Simulation summary

compound & symmetry & case & functional & remark & result \\
\hline
Sc$_5$IrZn$_4$ (110) & P4/mmm & 9.3 Å thick film & r2SCAN & - & WF 3.8 eV \\
AlPSiS & - & neutral S on the P site (SP) in a sheet, 48-atom supercell & r2SCAN & doubtful: the cell's symmetry or starting geometry may have kept it from a lower structure & WF 4.4 eV \\
Zr$_4$ZnGaC$_2$ & P$\bar{6}$m2 & substitutional Ta on the Zr site (TaZr) (site 1 of 2), 1 out of 16 & r2SCAN & - & mean density of states in a window of roughly ±0.4 eV centred on E$_F$ 0.498 states/eV per atom \\
Y$_5$Ir$_4$Ni & P4/mmm & - & PBEsol & - & frequency of the lowest Γ-point optical mode (negative values denote imaginary frequencies) 38.87 cm⁻¹ \\
Ag2ZnSnS4 & I-42m & Mn substituting for Sn, 1 in 4 & r2SCAN & - & calculated largest gap near E$_F$ 0.397 eV; calculated highest occupied to lowest unoccupied eigenvalue gap 0.000 eV \\
ordered Hg$_{0.5}$Zn$_{0.5}$S & - & (110)-oriented slab, approximately 8 Å thick, indexed in the ordered unit cell, with Se on the outermost S sites & HSE06 & - & ionisation energy 6.3 eV \\
ordered CdS$_{0.125}$Te$_{0.875}$ & Amm2 & neutral Te vacancy defect (VTe) (site 1 of 4), 32-atom supercell & r2SCAN & - & calculated largest gap near E$_F$ 1.145 eV; calculated highest occupied to lowest unoccupied eigenvalue gap 1.145 eV \\
Zr$_2$Ta$_3$WC$_6$ & P$\bar{3}$m1 & neutral O interstitial (O$_{i}$), relative to the pure elements, supercell of 36 atoms & r2SCAN+rVV10 & doubtful: it includes the strain energy of another functional's geometry & formation energy 0.9 eV \\